monoclinic hafnium dioxide (P21/c), Al_{Hf}–V_{O}, O site with Hf coordination number 4 and average bond distance 2.20 Å, supercell moment 1 μB for charge 0, 0 μB for charge -1, metastable atomic arrangement for charge 0; r2SCAN (remark: the host also self-traps holes; such values missed their lab check); emission width at 0 K (hole capture at charge -1) 0.48 eV
monoclinic ZrO2 (P21/c), As on O's site, on the O site with 3 Zr neighbours at a mean 2.09 Å, net spin 1 μB at charge +6 and 0 μB at charge +5, in a metastable form at charge +6; DD-r²SCAN (remark: it has rearranged away from the named sites; one charge is never the lowest (negative U); an unsure charge correction; such values missed their lab check); emission width at 0 K (electron capture at charge +6) 0.63 eV